Simulation summary

## NiRh2 (Immm), on the lattice of IrRh2
SCAN+rVV10 results
calculated energy band gap: 0.00 eV